First-principles data

- polar o-phase of ZrO2 (space group Pca2_1) doped with Nb at 12.5% of cation sites and charge-balanced by vacancies on 3.12% of cation sites, unstressed, a single quasi-random Zr27Nb4O64 supercell, uniform P reversal in which polar and spacer layers trade places: HSE06 on r2SCAN+rVV10 geometries calculated band-gap energy (at the transition state) 4.67 eV
- the reaction SiBr3CH3* → SiBr3* + CH3* on Si-terminated NbSi2(10-12): harmonic transition-state theory on RPBE//rev-vdW-DF2 (remark: only an estimate, as no saddle converged; further bonds break past the saddle; the reactant is unbound in this method, so this means little) log₁₀ of the forward rate constant k_f (s⁻¹) at 200 °C -6.2, log₁₀ of the forward rate constant k_f (s⁻¹) at 300 °C -2.8, log₁₀ of the forward rate constant k_f (s⁻¹) at 400 °C -0.5
- amorphous multicomponent oxide with In, Ga and Zn cations in a mole ratio of 1:1:4, Zn atom (neighbours O at 1.98, 1.98 and 1.99 Å; nearest metal Ga at 2.90 Å; 1.92 Å from the defect) at an O vacancy holding one H (charge 0; as H on metal; the missing O was bonded to 1 Ga and 2 Zn; nearest metals Ga at 1.8 Å, Zn at 1.9 Å, Zn at 2.1 Å, Zn at 3.2 Å and Zn at 3.2 Å): LAK on r2SCAN geometries (remark: not checked against measurements; a learned potential made the glass; the isotropic part lacks core polarization; this form is never the stable one in HSE06) zinc-67 isotropic hyperfine constant 101 MHz, smallest-magnitude principal component of the zinc-67 hyperfine interaction 93.0 MHz, principal ⁶⁷Zn HFCC (middle in magnitude) 96.0 MHz, principal ⁶⁷Zn HFCC (largest in magnitude) 115 MHz
- atomic H adsorbed on Mo(110) precovered with 1.8 CH2CHCH2 per nm², 1.12 nm² cell: optB88-vdW//rev-vdW-DF2 (remark: the same calculation in rev-vdW-DF2 missed its lab check on clean surfaces) formation energy relative to H2(g) -0.72 eV, change in E_ads with respect to the pristine surface (positive = less strongly bound) -0.04 eV
- polar o-phase HfO2 with Zr on 75% of cation sites, the dopants occupying neighbouring cation planes one after another, perpendicular to the Pca2_1 c axis, stress-free Zr24Hf8O64 supercell, uniform ferroelectric switching through the tetragonal phase: r2SCAN+rVV10 mean anion displacement between the two polarization states, relative to the cations 0.575 Å, mean effective charge of an anion over its switching displacement -1.96 e
- L12 Ga3Sc: RPBE + Boltzmann transport (remark: the same calculation in r2SCAN missed its lab check) phonon contribution to the electrical resistivity at 295 K 14.1 μΩ·cm, phonon contribution to the electrical resistivity at 373 K 17.9 μΩ·cm, phonon contribution to the electrical resistivity at 673 K 31.8 μΩ·cm
- pristine ruthenium (0001) substrate, C atom (in C14H17Ru; bonded to 2 H and 2 C; one of 2 alike) of the adsorbed product of the step Ru(EtCp)2 → C14H17Ru* + H* (Ru(EtCp)2 dissociates at a C-H bond of an ethyl's CH3), surface concentration Γ = 0.99 nm⁻²: RPBE ΔSCF on r2SCAN+rVV10 geometries (remark: not checked against measurements; the product may have lower forms; the hole is probably overscreened in this small cell; a charge-transfer final state, so the main line may lie higher) core-level C 1s binding-energy shift (relative to C bonded to 2 H and 2 C in gaseous Ru(EtCp)2, after adding the adsorbate-free surface's work function) 0.68 eV
- H diffusion into the Si-terminated IrSi(011) surface, axes b < a < c, 1.3 H atoms/nm², from its most stable site up to 2.15 Å deep to that 2.15 to 4.3 Å deep: RPBE on rescaled rev-vdW-DF2 geometries (remark: not checked against measurements; a whole plane shifted sideways, so it may depend on the slab's size) zero-point-exclusive overall barrier height 0.31 eV
- free pair of neutral aluminum and xenon atoms, lowest-lying state found, unrestricted orbitals: scalar-relativistic r2SCAN net number of unpaired electrons at 0.25 Å 1, net number of unpaired electrons at 0.3 Å 1, net number of unpaired electrons at 0.35 Å 1, net number of unpaired electrons at 0.4 Å 1, net number of unpaired electrons at 0.45 Å 5, net number of unpaired electrons at 0.5 Å 3
- gas-phase dissociative electron attachment e⁻ + InH2(iPr) → InH(iPr)⁻ + H: r2SCAN-D4//ωB97X-D3(BJ) (remark: not checked against measurements) thermodynamic energy threshold E_thr at 0 K 1.56 eV
- wurtzite Al0.67Sc0.33N with La on 16.7% of the cation sites, (0001) film at 0% biaxial strain, one quasi-random Al24Sc16La8N48 cell: r2SCAN+rVV10 mean Z*_⊥(Al), perpendicular to c 2.68 e, mean BEC of Al along c 2.70 e, mean Z*_⊥(Sc), perpendicular to c 3.08 e, mean BEC of Sc along c 3.39 e, mean Z*_⊥(La), perpendicular to c 3.91 e, mean BEC of La along c 3.89 e
- threefold-coordinated Ga with a dangling bond, bonded to two Sb and one O, near the interface of Al2O3 on the Ga-terminated GaSb(001) surface, GaSb side, 0.0 Å from interface 1, i.e. the upper (001) face of GaSb with cation termination meeting Al2O3: r2SCAN (remark: one site in one model; the same calculation in HSE06 failed its lab check on Si and SiC) Fermi level position above the GaSb VBM where the stable charge state changes between +1 and -1 0.13 eV